Simulation summary

crystal & case & method & remark & ΔE$_{ads}$ per H$_{2}$O vs. the bare slab (exothermic if negative) [eV] \\
\hline
freestanding HfO$_{2}$ membrane with (100) faces and 6 cation layers, derived from the polar oIII polymorph (Pca2_1) & polar axis [001], H$_{2}$O-covered surfaces (1 H$_{2}$O/25 Å² each) & LDA on r2SCAN+rVV10 geometries & the same calculation in r2SCAN+rVV10 missed its lab check; the bare film is only metastable & -2.524 \\